Computed values

HISS gives GeSe2 (germanium(IV) selenide) (I-42d, no. 122) a theoretical Eg^dir of 3.206 eV. As measured, GeSe2 (P21/c) has a band gap of 2.5 eV (crystalline).